First-principles data

Formula; Symmetry; Case; Method; Remark; Result
WPt6Ag; #123; lithium incorporated on the silver sublattice, site fraction 1/4; HSE06; -; energy of substitution -1.57 eV
La3Pt2NiIn3; P-62m; (10-10) surface, 19.7 Å film; HISS; -; E_vac − EF 2.79 eV
FePd3Cu; Cmcm; (100) surface, 3.9 Å film; PBEsol; doubtful; spin polarization around the Fermi energy -53.87 %
Hf3Fe2Cu; #123; (110) facet, d_slab = 8.7 Å; r2SCAN; -; mean density of states in a window of roughly ±0.2 eV centred on EF 0.728 states/eV per atom
AgSbTe2; #227; (110) facet, d_slab = 6.0 Å; r2SCAN; -; surface energy per unit area 0.19 J/m^2
ordered In0.6Ga0.4Te0.6Se0.4; #139; -; PET-OMat-S (machine-learned potential); without LO-TO splitting; highest Γ-point phonon frequency 137 cm⁻¹
AuAg; #164; -; r2SCAN; doubtful; mean density of states in a window of roughly ±0.4 eV centred on EF 0.322 states/eV per atom
VNbO4; #15; lead incorporated on the vanadium sublattice, site fraction 1/4; HSE06; -; "calculated highest occupied to lowest unoccupied eigenvalue gap 0.000 eV; total magnetic moment per cell 5 μ_B; max. atomic spin moment ms 1.861 μ_B"
IrCoGe2; #225; -; PBEsol; -; calculated bandgap 0.00 eV
LaPt3Al2; Cmcm; neutral La interstitial, 24-atom cell, from the pure elements; revTPSS; doubtful: it includes the strain energy of another functional's geometry; formation energy 1.69 eV
Zr6RuSi2; P-62m; -; r2SCAN; -; "mean density of states in a window of roughly ±0.4 eV centred on EF 0.955 states/eV per atom; G_Hill 45.33 GPa; E_VRH 121.5 GPa; elastic stiffness constant C11 197.4 GPa; elastic stiffness constant C12 73.24 GPa; elastic stiffness constant C13 117.2 GPa"
MgNiO3; R-3; -; r2SCAN+rVV10; -; electron effective mass m* 4.13 m₀
KAuBr6; #2; neutral bromine monovacancy (3-fold site), 32-atom host supercell, chemical potentials taken from the elemental phases; mBEEF; doubtful: it includes the strain energy of another functional's geometry; formation energy 1.37 eV
rocksalt YN; -; carbon incorporated on the nitrogen sublattice, site fraction 1/16; r2SCAN; -; "a-axis length 4.908 angstrom; average distance from the dopant site to its 6 nearest neighbors 2.479 angstrom; relative variation of the volume per atom 0.742 %"
NbV2; #227; neutral interstitial hydrogen, 24-atom host supercell, Nb-rich regime; r2SCAN+SOC; -; formation energy -0.74 eV
YPdZn; P31m; Ga substituting for Zn, 1 in 9; r2SCAN; -; energy of substitution -0.52 eV
Rb2NaAs; #194; (10-10) facet, d_slab = 9.3 Å; HSEsol; -; E_vac − E_CBM 2.10 eV
Ag5Au3CuSn2; #8; -; r2SCAN; -; "density 11.47 g/cm³; mean nearest-neighbour (NN) spacing 2.727 angstrom; a-axis length 14.53 angstrom; unit cell dimension b 4.420 angstrom; lattice parameter c 6.457 angstrom; conventional unit-cell parameter β 90.64 degrees"
ordered Mg0.25Zn0.75S0.25Te0.75; #38; selenium incorporated on the sulfur sublattice, site fraction 1/4; PBEsol; -; "calculated largest Eg near the Fermi energy 0.468 eV; calculated highest occupied to lowest unoccupied eigenvalue gap 0.468 eV"
Pt2CuIn4; #166; -; r2SCAN; -; V/N 20.8 Å³ per atom
Ba4SiCl4; C2/m; -; r2SCAN; -; calculated Eg (direct) 0.549 eV
chalcopyrite CdGeAs2; -; copper incorporated on the cadmium sublattice, Cu doping level: 12.5%; r2SCAN; -; "a-axis length 5.942 angstrom; lattice parameter c 11.24 angstrom; average distance from the dopant site to its 4 nearest neighbors 2.424 angstrom; relative variation of the volume per atom -2.002 %"
TaPt2S5Te; #8; -; r2SCAN+D3(BJ); -; V/N 20.6 Å³ per atom
Al2BAs3; #44; (010) facet, d_slab = 22.8 Å; r2SCAN; -; E_vac − E_VBM 4.84 eV
Sc3C2; #167; -; optB88-vdW; -; mean density of states in a window of roughly ±0.4 eV centred on EF 0.675 states/eV per atom
Cr3Si-type V3Pt; -; hafnium incorporated on the vanadium sublattice, Hf doping level: 8.33%; r2SCAN; -; "a-axis length 4.840 angstrom; average distance from the dopant site to its 14 nearest neighbors 2.856 angstrom; relative variation of the volume per atom 3.612 %"
MgPd4Zn2Ga; P4/mmm; neutral Pd vacancy, 32-atom cell; AM05; -; mean density of states in a window of roughly ±0.4 eV centred on EF 0.328 states/eV per atom
tetragonal zircon BiVO4; I41/amd; Re substituting for V, 1 in 6; PBEsol; doubtful: differences from other cells or methods may come from unequal k-meshes, smearings or other settings; max. atomic spin moment ms 0.695 μ_B
CoPtNiAl; #160; (11-20) facet, d_slab = 8.1 Å; v2-sregTM; -; E_vac − EF 4.61 eV
AuCu3-type YSn3; Pm-3m; (111) surface, 10.7 Å film; LDA; doubtful; mean density of states in a window of roughly ±0.2 eV centred on EF 0.660 states/eV per atom
ordered Sn0.75Ge0.25O2; #8; neutral oxygen monovacancy (site 5 of 8), supercell size: 36 atoms; HSE06; -; "mean outward relaxation of the nearest neighbours around the defect -0.020 angstrom; largest host-atom relaxation distance 0.173 angstrom"
LaPtRhGe2; #129; (100) facet, d_slab = 6.4 Å; BEEF-vdW; -; calculated bandgap 0.00 eV